- amorphous multicomponent oxide with In, Ga and Zn cations in a mole ratio of 4:1:1, In atom (with a share of the trapped electrons; neighbours O at 2.06, 2.20, 2.25 and 2.38 Å; nearest metal In at 2.92 Å; 1.62 Å from the defect) at an O vacancy holding one H (charge -1; as H on metal; the missing O was bonded to 3 In and 1 Ga; nearest metals In at 1.6 Å, In at 1.7 Å, In at 2.5 Å, In at 3.3 Å and In at 3.4 Å): HSE06 ΔSCF on r²SCAN geometries (remark: not checked against measurements; a learned potential made the glass; it may ionize in a larger cell; metals trap two of the electrons, and in HSE06 such forms are almost never as stable as charge +1; without the cell's charged background, about 0.2 eV higher per unit of positive charge) In 3d chemical shift in binding energy, referenced to the average of all In sites in the defect-free film -0.84 eV
- InGaZnO<sub>4</sub> with an amorphous structure, In atom (neighbours O at 2.04, 2.07, 2.08, 2.19 and 2.27 Å; nearest metal Ga at 2.92 Å; 2.31 Å from the defect) at an O vacancy (charge +2; the missing O was bonded to 2 In and 1 Ga; nearest metals In at 2.3 Å, Ga at 2.9 Å, In at 3.0 Å, Ga at 3.7 Å and Ga at 3.8 Å): LAK ΔSCF on r²SCAN geometries (remark: not checked against measurements; a learned potential made the glass; without the cell's charged background, about 0.2 eV higher per unit of positive charge) In 3d chemical shift in binding energy, referenced to the average of all In sites in the defect-free film 0.08 eV
- amorphous multicomponent oxide with In, Ga and Zn cations in a mole ratio of 5:1:3, In atom (neighbours O at 2.06, 2.13, 2.15, 2.17 and 2.20 Å; nearest metal In at 3.19 Å; 2.5 Å from the defect) at interstitial H (charge +1; as a hydroxyl; nearest metals In at 2.5 Å, In at 2.7 Å, Zn at 2.8 Å, In at 2.9 Å and In at 3.0 Å): r²SCAN ΔSCF (remark: not checked against measurements; a learned potential made the glass; without the cell's charged background, about 0.2 eV higher per unit of positive charge) In 3d chemical shift in binding energy, referenced to the average of all In sites in the defect-free film 0.33 eV
- amorphous multicomponent oxide with In, Ga and Zn cations in a mole ratio of 3:1:2, In atom (neighbours O at 2.06, 2.06, 2.11 and 2.14 Å; nearest metal Zn at 3.19 Å; 2.31 Å from the defect) at an O vacancy (charge +2; the missing O was bonded to 2 In and 1 Ga; nearest metals In at 2.3 Å, In at 2.4 Å, Ga at 2.6 Å, Zn at 3.4 Å and Ga at 3.5 Å): r²SCAN ΔSCF (remark: not checked against measurements; a learned potential made the glass; without the cell's charged background, about 0.2 eV higher per unit of positive charge) In 3d chemical shift in binding energy, referenced to the average of all In sites in the defect-free film 0.84 eV
- amorphous multicomponent oxide with In, Ga and Zn cations in a mole ratio of 10:1:1, In atom (neighbours O at 2.04, 2.07, 2.10 and 2.31 Å; H at 1.89 Å; nearest metal In at 3.19 Å; 1.89 Å from the defect) at an O vacancy holding two H (charge 0; as two H on metals; the missing O was bonded to 2 In, 1 Ga and 1 Zn; nearest metals Ga at 2.2 Å, Zn at 2.2 Å, In at 2.2 Å, In at 2.3 Å and In at 3.6 Å): r²SCAN ΔSCF (remark: not checked against measurements; a learned potential made the glass) In 3d chemical shift in binding energy, referenced to the average of all In sites in the defect-free film -0.23 eV
- amorphous In-Ga-Zn oxide (In:Ga:Zn = 3:1:1), In atom (neighbours O at 2.04, 2.22, 2.23, 2.32 and 2.43 Å; H at 1.80 Å; nearest metal Ga at 2.93 Å; 1.8 Å from the defect) at an O vacancy holding one H (charge +1; as H on metal; the missing O was bonded to 2 In and 1 Zn; nearest metals In at 1.8 Å, Zn at 1.9 Å, In at 2.1 Å, In at 3.3 Å and Zn at 3.4 Å): HSE06 ΔSCF on r²SCAN geometries (remark: not checked against measurements; a learned potential made the glass; includes a lasting rearrangement of the glass; without the cell's charged background, about 0.2 eV higher per unit of positive charge) In 3d chemical shift in binding energy, referenced to the average of all In sites in the defect-free film 0.12 eV
- amorphous InZnO_x (In/Zn = 5/1), In atom (neighbours O at 2.01, 2.14, 2.19 and 2.25 Å; H at 1.83 Å; nearest metal In at 3.22 Å; 1.83 Å from the defect) at an O vacancy holding one H (charge +1; as H on metal; the missing O was bonded to 3 In and 1 Zn; nearest metals In at 2.0 Å, Zn at 2.5 Å, In at 2.6 Å, In at 2.8 Å and In at 3.0 Å): r²SCAN ΔSCF (remark: not checked against measurements; a learned potential made the glass; without the cell's charged background, about 0.2 eV higher per unit of positive charge) In 3d chemical shift in binding energy, referenced to the average of all In sites in the defect-free film 0.43 eV
- amorphous In-Ga-Zn oxide (In:Ga:Zn = 5:1:6), metal with a share of the trapped electrons at interstitial H (charge -1; with two electrons trapped on metals): r²SCAN ΔSCF (remark: not checked against measurements; a learned potential made the glass; without the cell's charged background, about 0.2 eV higher per unit of positive charge; most sites may ionize in a larger cell; some sites aren't minima in HSE06; most sites include a lasting rearrangement of the glass; most sites are probably less stable than at charge +1) site-averaged In 3d CLS (17 In sites, site BE minus mean In BE in the defect-free film) -0.36 eV, In 3d BE shift vs. the defect-free film's In mean (lowest of 17 In sites) -0.64 eV, highest indium 3d binding-energy shift among the 17 sites occupied by indium, with that element's mean in the defect-free film taken as zero -0.11 eV, average In 3d binding energy shift of the 9 In atoms coordinated by 3 O, with respect to the In average in the defect-free film -0.38 eV, average In 3d binding energy shift of the 8 In atoms coordinated by 4 O, with respect to the In average in the defect-free film -0.34 eV, site-averaged Zn 2p CLS (7 Zn sites, site BE minus mean Zn BE in the defect-free film) -0.07 eV
- In<sub>2</sub>O<sub>3</sub> with an amorphous structure, In atom (neighbours O at 2.09, 2.11, 2.18, 2.26 and 2.47 Å; H at 1.83 Å; nearest metal In at 3.09 Å; 1.83 Å from the defect) at an O vacancy holding two H (charge 0; as two H on metals; the missing O was bonded to 4 In; nearest metals In at 1.8 Å, In at 2.4 Å, In at 2.5 Å, In at 3.1 Å and In at 3.7 Å): HSE06 ΔSCF on r²SCAN geometries (remark: not checked against measurements; a learned potential made the glass) In 3d chemical shift in binding energy, referenced to the average of all In sites in the defect-free film -0.07 eV
- amorphous In-Ga-Zn oxide (In:Ga:Zn = 2:2:1), In atom (neighbours O at 2.09, 2.12, 2.13, 2.15, 2.24 and 2.32 Å; nearest metal Ga at 2.96 Å), defect-free, quenched sample 5: HSE06 ΔSCF on r²SCAN geometries (remark: not checked against measurements; a learned potential made the glass) In 3d chemical shift in binding energy, referenced to the average of all In sites in the defect-free film -0.46 eV
- amorphous InGaO_x (In/Ga = 3/1), In atom (neighbours O at 2.08, 2.18, 2.18 and 2.19 Å; H at 1.92 Å; nearest metal In at 3.09 Å; 1.92 Å from the defect) at an O vacancy holding one H (charge +1; as H on metal; the missing O was bonded to 3 In and 1 Ga; nearest metals In at 2.1 Å, In at 2.4 Å, In at 2.5 Å, Ga at 3.2 Å and Ga at 3.4 Å): HSE06 ΔSCF on r²SCAN geometries (remark: not checked against measurements; a learned potential made the glass; includes a lasting rearrangement of the glass; without the cell's charged background, about 0.2 eV higher per unit of positive charge) In 3d chemical shift in binding energy, referenced to the average of all In sites in the defect-free film 0.28 eV
- amorphous multicomponent oxide with In, Ga and Zn cations in a mole ratio of 2:1:1, In atom (neighbours O at 2.10, 2.12, 2.12, 2.23, 2.42 and 2.52 Å; nearest metal Zn at 3.27 Å; 3.18 Å from the defect) at interstitial H (charge +1; as a hydroxyl; nearest metals Zn at 2.5 Å, In at 2.7 Å, In at 2.8 Å, In at 3.2 Å and In at 3.2 Å): HSE06 ΔSCF on r²SCAN geometries (remark: not checked against measurements; a learned potential made the glass; without the cell's charged background, about 0.2 eV higher per unit of positive charge) In 3d chemical shift in binding energy, referenced to the average of all In sites in the defect-free film -0.01 eV
- amorphous multicomponent oxide with In, Ga and Zn cations in a mole ratio of 4:2:3, In atom (neighbours O at 2.02, 2.13, 2.17, 2.26 and 2.31 Å; H at 1.92 Å; nearest metal Ga at 3.10 Å; 1.92 Å from the defect) at an O vacancy holding one H (charge +1; as H on metal; the missing O was bonded to 3 In and 1 Zn; nearest metals In at 2.1 Å, In at 2.3 Å, Zn at 2.3 Å, In at 2.4 Å and Zn at 3.2 Å): LAK ΔSCF on r²SCAN geometries (remark: not checked against measurements; a learned potential made the glass; without the cell's charged background, about 0.2 eV higher per unit of positive charge) In 3d chemical shift in binding energy, referenced to the average of all In sites in the defect-free film -0.04 eV
- amorphous multicomponent oxide with In, Ga and Zn cations in a mole ratio of 1:3:2, In atom (neighbours O at 2.12, 2.12, 2.14, 2.15, 2.17 and 2.36 Å; nearest metal Zn at 3.13 Å), defect-free, melt-quenched sample 2: HSE06 ΔSCF on r²SCAN geometries (remark: not checked against measurements; a learned potential made the glass) In 3d chemical shift in binding energy, referenced to the average of all In sites in the defect-free film -0.42 eV
- tetragonal rutile stannic oxide, In<sub>Sn</sub>-Sb<sub>Sn</sub> pair, charge 0, atom: In with 6 O at 2.11 to 2.19 Å, part of the defect: HSE06 ΔSCF on r²SCAN geometries (remark: such values missed their lab check, which had only other elements) In 3d core-level binding energy shift relative to substitutional In on the Sn site in charge state -1 0.53 eV
- amorphous multicomponent oxide with In, Ga and Zn cations in a mole ratio of 2:1:2, In atom (neighbours O at 2.10, 2.13, 2.18, 2.34 and 2.46 Å; H at 1.92 Å; nearest metal In at 3.07 Å; 1.92 Å from the defect) at an O vacancy holding two H (charge +2; as one H on metal and a hydroxyl; the missing O was bonded to 2 In and 2 Zn; nearest metals In at 2.2 Å, In at 2.6 Å, Zn at 2.7 Å, Zn at 3.0 Å and In at 3.8 Å): LAK ΔSCF on r²SCAN geometries (remark: not checked against measurements; a learned potential made the glass; the structure isn't a minimum in HSE06; without the cell's charged background, about 0.2 eV higher per unit of positive charge) In 3d chemical shift in binding energy, referenced to the average of all In sites in the defect-free film 0.22 eV
- amorphous multicomponent oxide with In, Ga and Zn cations in a mole ratio of 1:2:1, In atom (with a share of the trapped electrons; neighbours O at 2.16, 2.16 and 2.17 Å; nearest metal Ga at 2.75 Å; 1.55 Å from the defect) at an O vacancy (charge 0; the missing O was bonded to 1 In and 2 Ga; nearest metals In at 1.6 Å, Ga at 1.7 Å, Ga at 2.1 Å, Ga at 3.5 Å and Ga at 3.7 Å): r²SCAN ΔSCF (remark: not checked against measurements; a learned potential made the glass) In 3d chemical shift in binding energy, referenced to the average of all In sites in the defect-free film -0.75 eV
- amorphous Al<sub>2</sub>O<sub>3</sub> on an amorphous In<sub>3</sub>GaZn<sub>2</sub>O<sub>8</sub> substrate, In atom (bonded to 4 O at 2.14 to 2.29 Å and 1 Zn at 2.60 Å; 2.2 Å from the defect's centre; 4.6 Å into the amorphous In3GaZn2O8 from the interface) at an O vacancy (charge 0; 2.8 Å into the amorphous In3GaZn2O8 from the interface) in a stack: PBEsol ΔSCF on HSE06 geometries (remark: atoms' shifts narrowly missed their lab check; one small model of the interface; includes a wider rearrangement of the stack) indium 3d binding energy minus its average over the interior of the amorphous In<sub>3</sub>GaZn<sub>2</sub>O<sub>8</sub> lacking the defect -0.55 eV, initial-state (IS) core-level shift ΔE<sub>IS</sub> of In 3d, with the mean binding energy inside the defect-free amorphous In<sub>3</sub>GaZn<sub>2</sub>O<sub>8</sub> taken as zero -0.12 eV, In 3d binding energy shift arising from final-state effects, relative to the average line inside the amorphous In<sub>3</sub>GaZn<sub>2</sub>O<sub>8</sub> in the absence of the defect -0.43 eV
- amorphous InGaO_x (In/Ga = 1/1), In atom (with a share of the trapped electrons; neighbours O at 2.10, 2.10 and 2.20 Å; nearest metal Ga at 2.60 Å; 2.92 Å from the defect) at interstitial H (charge -1; as a hydroxyl; nearest metals Ga at 2.5 Å, In at 2.6 Å, In at 2.8 Å, In at 2.9 Å and In at 3.0 Å): LAK ΔSCF on r²SCAN geometries (remark: not checked against measurements; a learned potential made the glass; metals trap two of the electrons, and in HSE06 such forms are almost never as stable as charge +1; includes a lasting rearrangement of the glass; without the cell's charged background, about 0.2 eV higher per unit of positive charge) In 3d chemical shift in binding energy, referenced to the average of all In sites in the defect-free film -0.62 eV
- amorphous InZnO_x (In/Zn = 2/1), In atom (with a share of the trapped electrons; neighbours O at 2.16, 2.17, 2.31 and 2.36 Å; nearest metal In at 3.04 Å; 2.89 Å from the defect) at interstitial H (charge -1; as a hydroxyl; nearest metals In at 2.3 Å, Zn at 2.3 Å, In at 2.4 Å, In at 2.5 Å and In at 2.9 Å): r²SCAN ΔSCF (remark: not checked against measurements; a learned potential made the glass; it may ionize in a larger cell; metals trap two of the electrons, and in HSE06 such forms are almost never as stable as charge +1; includes a lasting rearrangement of the glass; without the cell's charged background, about 0.2 eV higher per unit of positive charge) In 3d chemical shift in binding energy, referenced to the average of all In sites in the defect-free film -0.65 eV
- zinc-blende indium(III) phosphide, O<sub>i</sub> center, charge 0, atom: In with 1 O at 2.09 Å and 3 P at 2.52 to 2.53 Å, 2.1 Å from the defect: HSE06 ΔSCF on r²SCAN geometries (remark: such values missed their lab check, which had only other elements; one k-point can split like atoms by about 0.3 eV) In 3d core-level shift relative to the perfect crystal -0.04 eV